Computed values

Q: What does r2SCAN+rVV10 with HSE06 band edges give for the Fd-3m ZnAl2O4(110)/F-43m GaN(110) heterojunction?
A: The VBO (ZnAl2O4 − GaN) is -1.51 eV and the CBO (ZnAl2O4 − GaN) is 1.52 eV.

Task: estimate the a dielectric-dependent hybrid with spin–orbit coupling result for the β-AlGaO3/β-Ga0.5Al1.5O3 heterojunction, coherently strained to (001)-oriented β-Ga0.5Al1.5O3 (remark: this method failed a lab check: barrier for holes).
Answer: VBO (β-AlGaO3 − β-Ga0.5Al1.5O3) 0.165 eV

Q: What does r2SCAN give for crystalline CrOs on amorphous HfO2 with 2 O/nm² between them (remark: a learned potential made the glass; this method failed its lab check)?
A: The effective work function of the metal on the dielectric is 4.445 eV.

Task: estimate the r2SCAN+rVV10 result for the P6_3/mmc Er(0001)/Aea2 Si2CN4(100) interface (remark: this method failed a lab check: work of separation).
Answer: ideal work of separation 2.31 J/m^2